First-principles data

r²SCAN gives the As–vacancy complex (As_Si–V_O) in alpha-quartz silicon dioxide in P3_221 (net spin 0 μB at charge +1 and 1 μB at charge 0, in a metastable form at charge 0) (remark: one vibration describes it poorly; such values missed their lab check) a SHR in charge state +1, from the geometry of charge state 0 of 79, an energy of the effective phonon mode at charge +1, 1D configuration coordinate for the +1/0 transition of 32 meV, an energy of the effective phonon mode at charge 0, 1D configuration coordinate for the +1/0 transition of 18 meV and a free-to-bound emission linewidth at 0 K (hole capture in charge state 0) of 0.54 eV.

HISS predicts that Cd on Hf's site in monoclinic HfO2 in P21/c (net spin 0 μB at charge 0 and 1 μB at charge -1) (remark: a lower electronic state was found; one charge is never the lowest (negative U); one vibration describes it poorly; such values missed their lab check) has a SHR in charge state 0, from the geometry of charge state -1 of 38, an energy of the effective phonon mode at charge 0, 1D configuration coordinate for the 0/-1 transition of 84 meV and an energy of the effective phonon mode at charge -1, 1D configuration coordinate for the 0/-1 transition of 29 meV.

HISS predicts that a vacancy of Zr in monoclinic ZrO2 in P21/c (net spin 0 μB at charge -2 and 1 μB at charge -3, in a metastable form at charge -3) (remark: one charge is never the lowest (negative U); a lower electronic state was found; one vibration describes it poorly; from an extrapolated curve; such values missed their lab check) has a SHR in charge state -3, from the geometry of charge state -2 of 120.

HSE06 predicts that the Ir interstitial in alpha-aluminum oxide in R-3c (net spin 0 μB at charge -1 and 1 μB at charge -2) (remark: the same atoms are lower as another defect; one vibration describes it poorly; such values missed their lab check) has a SHR in charge state -1, from the geometry of charge state -2 of 84, an energy of the effective phonon mode at charge -1, 1D configuration coordinate for the -1/-2 transition of 29 meV, an energy of the effective phonon mode at charge -2, 1D configuration coordinate for the -1/-2 transition of 29 meV and a free-to-bound emission linewidth at 0 K (hole capture in charge state -2) of 0.59 eV.

DD-r²SCAN gives the Pt interstitial in β-silicon nitride in P6_3/m (net spin 1 μB at charge +1 and 0 μB at charge 0) (remark: one vibration describes it poorly; such values missed their lab check) a SHR in charge state +1, from the geometry of charge state 0 of 89, an energy of the effective phonon mode at charge +1, 1D configuration coordinate for the +1/0 transition of 11 meV, a SHR in charge state 0, from the geometry of charge state +1 of 93, an energy of the effective phonon mode at charge 0, 1D configuration coordinate for the +1/0 transition of 13 meV and an emission linewidth at 0 K for electron capture by the +1 charge state of 0.41 eV.

HSE06 gives a native O interstitial in monoclinic IGZO in P2/m (with its cations ordered, net spin 0 μB at charge +2 and 1 μB at charge +1) (remark: one vibration describes it poorly; from an extrapolated curve; such values missed their lab check) a SHR in charge state +2, from the geometry of charge state +1 of 47 and a SHR in charge state +1, from the geometry of charge state +2 of 150.

HISS gives the Pt–H complex (Pt_Si–H_i) in diamond cubic silicon in Fd-3m (net spin 0 μB at charge +1 and 1 μB at charge 0) (remark: one vibration describes it poorly; such values missed their lab check) a SHR in charge state +1, from the geometry of charge state 0 of 10, an energy of the effective phonon mode at charge +1, 1D configuration coordinate for the +1/0 transition of 18 meV, a SHR in charge state 0, from the geometry of charge state +1 of 17, an energy of the effective phonon mode at charge 0, 1D configuration coordinate for the +1/0 transition of 13 meV, an emission linewidth at 0 K for electron capture by the +1 charge state of 0.10 eV and a free-to-bound emission linewidth at 0 K (hole capture in charge state 0) of 0.06 eV.

HSE06 gives C on O's site in beta-Ga2O3 in C2/m (on the O site with 3 Ga neighbours at a mean 1.87 Å, net spin 0 μB at charge 0 and 1 μB at charge -1) (remark: one vibration describes it poorly; from an extrapolated curve; such values missed their lab check) a SHR in charge state -1, from the geometry of charge state 0 of 72.

HISS gives an In-site vacancy in c-indium(III) oxide (on the In site with 6 O neighbours at a mean 2.19 Å, net spin 0 μB at charge -1 and 1 μB at charge -2, in a metastable form at charge -1) (remark: one charge is never the lowest (negative U); a lower electronic state was found; one vibration describes it poorly; from an extrapolated curve; such values missed their lab check) a SHR in charge state -2, from the geometry of charge state -1 of 95.

r²SCAN gives the Ag interstitial in 4H-silicon carbide (net spin 0 μB at charge +1 and 1 μB at charge 0) (remark: one charge is never the lowest (negative U); one vibration describes it poorly; such values missed their lab check) a SHR in charge state +1, from the geometry of charge state 0 of 27, an energy of the effective phonon mode at charge +1, 1D configuration coordinate for the +1/0 transition of 26 meV, an energy of the effective phonon mode at charge 0, 1D configuration coordinate for the +1/0 transition of 21 meV and a free-to-bound emission linewidth at 0 K (hole capture in charge state 0) of 0.28 eV.

HISS predicts that a native Si interstitial in zinc-blende SiGe (an ordered alloy, net spin 1 μB at charge +1 and 0 μB at charge 0) (remark: one charge is never the lowest (negative U); one vibration describes it poorly; such values missed their lab check) has a SHR in charge state +1, from the geometry of charge state 0 of 29, an energy of the effective phonon mode at charge +1, 1D configuration coordinate for the +1/0 transition of 11 meV, a SHR in charge state 0, from the geometry of charge state +1 of 25, an energy of the effective phonon mode at charge 0, 1D configuration coordinate for the +1/0 transition of 15 meV and an emission linewidth at 0 K for electron capture by the +1 charge state of 0.13 eV.